Yb3Ag3Ge2As (P-62m) | r²SCAN | magnetization M 0.14 μ_B/atom